Calculations on HfZrSi2O8 (P-4m2) with hybrid DFT (HSE06) yield a theoretical largest eigenvalue gap in the neighborhood of the Fermi level of 4.969 eV and a theoretical ε(lowest unoccupied) − ε(highest occupied) of 4.969 eV.